{"formula": "iron thiochromite", "sg": "Fd-3m", "case": "P = 5 GPa", "xc": "vdW-DF-cx", "magnetization M [μB/atom]": 0.29, "measured": "FeCr2S4 (spinel, Fd-3m) at ambient pressure: saturation moment per atom 0.214 μB"}
{"formula": "VSSe", "sg": "P-6m2", "xc": "LDA (VWN)", "magnetization M [μB/atom]": 0.05}